Computed values

orthorhombic Al$_{2}$GaInSb$_{4}$ [P222] by PBEsol (remark: without LO-TO splitting) → top optical phonon 273 cm-1
MgSc2Fe [P4/mmm] by r2SCAN (remark: without LO-TO splitting) → top optical phonon 288 cm-1